Calculated properties

compound  symmetry  case  method  result
Ni2GeSi  Pmn21  (100) surface, 8.5 Å film  PBE  average nearest-neighbor distance ⟨d_NN⟩ 2.295 Å; height difference between the highest and lowest nuclei in the film 6.890 Å; shortest interatomic distance 2.244 Å
vacancy-ordered double perovskite Cs2TeBr6  Fm-3m  -  PET-OMAD-S (machine-learned potential)  formation energy from the elements -1.2 eV/atom